Q: What does r²SCAN give for a free-standing 0.43 nm diameter [2-1-10] nanowire of Al3Ir (space group P63/mmc) (4 atoms per repeat, as Al3Ir, 300 K, current along the wire) (remark: not checked against measurements; magnetic here, unlike the bulk, perhaps spuriously; another spin state competes)?
A: The conductance in the ballistic limit (Fermi energy shifted by -0.2 eV) is 2.32 G₀, the conductance in the ballistic limit (Fermi energy shifted by -0.1 eV) is 1.95 G₀, the conductance in the ballistic limit (Fermi energy shifted by +0.1 eV) is 1.49 G₀ and the conductance in the ballistic limit (Fermi energy shifted by +0.2 eV) is 1.39 G₀.

Task: estimate the PBEsol + non-self-consistent spin-orbit coupling on rescaled r²SCAN geometries result for an unsupported Ø 0.86 nm nanowire with [001] axial orientation, made of PdSi (space group Pnma, #62) (24-atom Pd₁₂Si₁₂ repeat unit, axial transport at 300 K) (remark: not checked against measurements; partly reconstructed from the ideal cut).
Answer: Sharvin conductance 2.13 G₀, ballistic conductance per unit cross-sectional area 0.289 ×10¹⁵ S/m², ballistic conductance per unit area relative to bulk 0.625 and conductivity ratio σ/σ_bulk assuming equal, constant relaxation times 0.298

Task: estimate the PBEsol + non-self-consistent spin-orbit coupling on rescaled r²SCAN geometries result for an unsupported Ø 0.49 nm nanowire with [21̄1̄0] axial orientation, made of Al₃Pt₂ (space group P3̄m1, #164) (5-atom Al₃Pt₂ repeat unit, axial transport at 300 K) (remark: not checked against measurements; partly reconstructed from the ideal cut).
Answer: conductance in the ballistic limit (Fermi energy shifted by -0.2 eV) 2.99 G₀, conductance in the ballistic limit (Fermi energy shifted by -0.1 eV) 3.00 G₀, conductance in the ballistic limit (Fermi energy shifted by +0.1 eV) 3.00 G₀ and conductance in the ballistic limit (Fermi energy shifted by +0.2 eV) 2.94 G₀

Q: What does RPBE on rescaled r²SCAN geometries give for a free-standing 1.02 nm diameter [100] nanowire of HfN (space group Fm-3m) (32 atoms per repeat, as Hf16N16, 300 K, current along the wire) (remark: not checked against measurements)?
A: The Sharvin conductance is 10.2 G₀, the ballistic conductance per unit cross-sectional area is 0.955 ×10¹⁵ S/m², the ballistic conductance per unit area relative to bulk is 0.916 and the conductivity ratio σ/σ_bulk assuming equal, constant relaxation times is 0.554.

Q: What does RPBE on rescaled r²SCAN geometries give for a free-standing 0.85 nm diameter [2-1-10] nanowire of Ni2Al3 (space group P-3m1) (17 atoms per repeat, as Al10Ni7, 300 K, current along the wire) (remark: not checked against measurements)?
A: The Sharvin conductance is 3.66 G₀, the ballistic conductance per unit cross-sectional area is 0.478 ×10¹⁵ S/m², the ballistic conductance per unit area relative to bulk is 0.830 and the conductivity ratio σ/σ_bulk assuming equal, constant relaxation times is 0.330.

Task: estimate the RPBE on rescaled r²SCAN geometries result for an unsupported Ø 0.75 nm nanowire with [100] axial orientation, made of Al₃Ru₂ (space group I4/mmm, #139) (10-atom Al₆Ru₄ repeat unit, axial transport at 300 K) (remark: not checked against measurements; functionals differ widely on its moments).
Answer: conductance in the ballistic limit (Fermi energy shifted by -0.2 eV) 5.25 G₀, conductance in the ballistic limit (Fermi energy shifted by -0.1 eV) 4.83 G₀, conductance in the ballistic limit (Fermi energy shifted by +0.1 eV) 5.00 G₀ and conductance in the ballistic limit (Fermi energy shifted by +0.2 eV) 4.98 G₀

Q: What does r²SCAN give for a free-standing 0.6 nm diameter [100] nanowire of ScAl (space group Pm-3m) (5 atoms per repeat, as Al3Sc2, 300 K, current along the wire) (remark: not checked against measurements; magnetic here, unlike the bulk, perhaps spuriously; functionals differ widely on its moments; another spin state competes; very sensitive to the Fermi level)?
A: The Sharvin conductance is 1.10 G₀, the ballistic conductance per unit cross-sectional area is 0.300 ×10¹⁵ S/m², the ballistic conductance per unit area relative to bulk is 0.791, the conductivity ratio σ/σ_bulk assuming equal, constant relaxation times is 0.787 and the majority-spin fraction of the ballistic conductance is 48 %.

Task: estimate the RPBE on rescaled r²SCAN geometries result for an unsupported Ø 0.76 nm nanowire with [001] axial orientation, made of Ni₂Si (space group Pnma, #62) (30-atom Ni₂₀Si₁₀ repeat unit, axial transport at 300 K) (remark: not checked against measurements).
Answer: conductance in the ballistic limit (Fermi energy shifted by -0.2 eV) 3.29 G₀, conductance in the ballistic limit (Fermi energy shifted by -0.1 eV) 3.08 G₀, conductance in the ballistic limit (Fermi energy shifted by +0.1 eV) 2.85 G₀ and conductance in the ballistic limit (Fermi energy shifted by +0.2 eV) 3.09 G₀